First-principles data

When C5H5FBrN in P2_1/m (under 3 GPa) is calculated with r2SCAN+D3(BJ), the average electron effective mass is 1.51 mₑ.

When C5H9I4Hg2NO2 in P1 is calculated with GAM, the average electron effective mass is 0.74 mₑ.

When the potassium tin lead bromide K4SnPb3Br12 in I4/m is calculated with r²SCAN, the average electron effective mass is 0.23 mₑ.

When Cs3ScF6 in Fm-3m is calculated with mTASK (remark: doubtful), the average electron effective mass is 6.09 mₑ.

When Al4AsInP4 in I-4 is calculated with GGA-PBEsol (remark: doubtful), the average electron effective mass is 0.33 mₑ.

We ran optB88-vdW on red lead in Pbam (biaxially strained by +1% in the (001) plane) and found that its average electron effective mass is 0.52 mₑ.

When the rubidium sodium zinc oxide RbNaZn3O4 in Cm is calculated with EV93, the average electron effective mass is 0.30 mₑ.

We ran r²SCAN on the rubidium potassium copper arsenide Rb3KCu2As2 in Pm and found that its average electron effective mass is 0.33 mₑ.

When MgO8SiZn5 in Immm is calculated with r2SCAN+D3(BJ), the average electron effective mass is 0.29 mₑ.

We ran GGA-PBEsol on the cesium tin lead selenide Cs2SnPbSe6 in P1 (biaxially strained by -2% in the (001) plane) and found that its average electron effective mass is 0.53 mₑ.

When half-Heusler NiSbY is calculated with LDA, the average electron effective mass is 0.73 mₑ.

We ran r2SCAN+D3(BJ) on C12H8O4S4 in C222_1 ((001) in-plane biaxial strain of +2.4%, no out-of-plane cell relaxation) and found that its average electron effective mass is 2.00 mₑ.

We ran r²SCAN on K2NiF4-type Ca2SiO4 in I4/mmm (at 16 GPa) and found that its average electron effective mass is 0.58 mₑ.

When hexagonal Bi2Ge2Te5 in P-3m1 is calculated with r2SCAN+rVV10, the average electron effective mass is 0.11 mₑ.

We ran PBEsol+D3 on InGa7Se7S in P3m1 and found that its average electron effective mass is 0.12 mₑ.

When ClFNa in I4/mmm (biaxially strained by -1.6% in the (110) plane) is calculated with GGA-PBEsol, the average electron effective mass is 0.87 mₑ.

We ran GGA-PBEsol on the barium strontium calcium sulfide BaSrCa2S8 in P422 (remark: doubtful: two programs disagree under PBEsol) and found that its average electron effective mass is 0.55 mₑ.

When C8H8N18O8 in P-1 (biaxially strained by -1% in the (001) plane) is calculated with r2SCAN+D4 (remark: doubtful), the average electron effective mass is 8.87 mₑ.

When C3H6O in P2_1/c (under 6 GPa) is calculated with r2SCAN+rVV10 (remark: doubtful), the average electron effective mass is 2.45 mₑ.

We ran HSE06+D3 on beta-lead(II) oxide (under 0.5 GPa) and found that its average electron effective mass is 0.35 mₑ.

When BaGe3Te4 in Pm (biaxially strained by +1.5% in the (100) plane) is calculated with TASK, the average electron effective mass is 0.39 mₑ.

When magnesium metagermanate in Pbca (biaxially strained by -2.25% in the (001) plane) is calculated with MVS, the average electron effective mass is 0.40 mₑ.

We ran LDA on BaGa2Se4 in Cccm (+2.25% biaxial strain in the (010) plane, other dimensions held) and found that its average electron effective mass is 0.41 mₑ.

When BaGeK2SSe3 in P1 (constrained to the BaAg2GeSSe3 lattice) is calculated with HSE, the average electron effective mass is 0.43 mₑ.